Simulation summary

monoclinic Zr6TiC7 [C2/m, monoclinic], hafnium incorporated on the zirconium sublattice (site 1 of 3), 1/18 substitution by N12 -> near-Fermi-level density of states (DOS, window half-width ≈ 0.4 eV) 0.175 states/eV per atom
monoclinic NiCu4Al2 [Cm, monoclinic] by EAM (force field) (remark: without LO-TO splitting) -> highest-frequency Γ mode without LO–TO splitting 306 cm-1
AgZn4 [I4/mmm], (001) surface, 9.6 Å film by vdW-DF -> E_vac − EF 3.1 eV
CaMgGe [Pnma], (100) surface, 14.8 Å film by HSE06 -> surface energy γ 0.9 J m⁻²